{"formula": "Zr3O3N2", "sg": "P-1", "case": "temperature: 1200", "xc": "PET-MAD, by classical dynamics", "average coefficient of linear thermal expansion between 300 K and 1200 K from MD simulations using a universal machine-learning potential [10⁻⁶/K]": 6.8}
{"formula": "Pt3InSn5", "sg": "Imm2", "case": "temperature: 1200", "xc": "PET-MAD, by classical dynamics", "average coefficient of linear thermal expansion between 300 K and 1200 K from MD simulations using a universal machine-learning potential [10⁻⁶/K]": 15.8}
{"formula": "KTi6Ru6Al2Bi2", "sg": "P-4m2", "case": "temperature: 1200", "xc": "PET-MAD, by classical dynamics", "average coefficient of linear thermal expansion between 300 K and 1200 K from MD simulations using a universal machine-learning potential [10⁻⁶/K]": 13.9}